First-principles data

Crystal; Space group; Theory; Remark; Enthalpy of mixing ΔH_mix from the P21/m end members ThSe3 and ThS3 [meV/atom]
Th2Se3S3; Pm; HSEsol; doubtful: it includes the strain energy of another functional's geometry; 14.19